First-principles data

H diffusion along the coincidence interface of Ru(0001) with Al-terminated α-Al2O3(0001), lattices matched 3:1 by surface cells, in-plane rotation 30°, Al2O3 lattice strained to fit by -1.6% and -1.6%
functional: PBEsol
remark: the same calculation in r2SCAN missed its lab check; an idealized interface; some host atoms leave their sites in the lowest form; the cell's two interfaces act on each other across the thin layer
Q ∥ [2-1-10] (incl. any defect formation): 0.45 eV
Q ∥ [01-10] (incl. any defect formation): 0.45 eV